Computed values

| Formula | Space group | System | Functional | Work function [eV] |
|---|---|---|---|---|
| orthorhombic Ga₈Ge | Fmmm, No. 69 | (010) surface plane | r2SCAN | 4.04 |
| rhombohedral W₃Mo₃Al₂ | R32, No. 155 | (10-10) surface plane | r2SCAN | 4.36 |
| cubic Au₂CuAl | Fm-3m, No. 225 | (111) surface plane | PBEsol | 4.77 |
| tetragonal EuNi₂As₂ | P4/nmm, No. 129 | (101) surface plane | r2SCAN | 2.93 |
| hexagonal NiPt | P6₃/mmc, No. 194 | (20-21) surface plane | r2SCAN | 5.17 |
| trigonal TmAl₂Ge₂ | P-3m1, No. 164 | (01-11) surface plane | r2SCAN | 3.49 |
| tetragonal NiCuZn₂ | P4/mmm, No. 123 | (102) surface plane, no spin | r2SCAN | 4.81 |
| PtIn | P6/mmm | (0001) surface | r2SCAN | 4.31 |
| rhombohedral Pb₂Sc₆N₃S₂ | R-3m, No. 166 | (0001) surface plane | r2SCAN | 4.73 |
| hexagonal Ca₆IrCu₅As₆ | P-62m, No. 189 | (10-12) surface plane | r2SCAN | 3.50 |
| Sc2Fe2RuAl | Cmcm | (110) surface | r2SCAN | 3.56 |
| rhombohedral CsLa₃Te₄ | R-3m, No. 166 | (01-15) surface plane | r2SCAN+rVV10 | 2.64 |